Task: estimate the PBEsol result for Co2PdSi6 [P-3m1].
Answer: theoretical density 5.367 g/cm^3, mean NN distance 2.290 Å, length of lattice vector a 3.775 Å, length of lattice vector c 9.848 Å and mean Pd-site bond distance (CN = 8) 2.489 Å

Q: What does PBEsol give for In6O12W [R-3] ((0001) biaxial strain, ε = -0.75%)?
A: The E_strain is 1.325 meV atom⁻¹ and the average in-plane stress (tensile positive) is -1.966 GPa.